Simulation summary

wurtz-kesterite Li2ZnSnS4 | DFT (r2SCAN) | κph,a (300 K, r2SCAN BTE) 8.81 W m-1 K-1 | κL along b at 300 K (r2SCAN, phonon BTE) 7.70 W m-1 K-1 | κL,c(300 K) from DFT (r2SCAN) + phonon BTE 7.84 W m-1 K-1 | Λ50 at 300 K (phonon BTE, r2SCAN) 115.7 nm | r2SCAN-BTE orientationally averaged lattice thermal conductivity at 300 K in the isotopically pure limit 8.06 W m-1 K-1 | four-phonon contribution to the total scattering rate of heat-carrying phonons at 300 K (r2SCAN) 10.9 %
Ta5Si3N in P63/mcm | DFT-PBEsol | computed bandgap 0.0 eV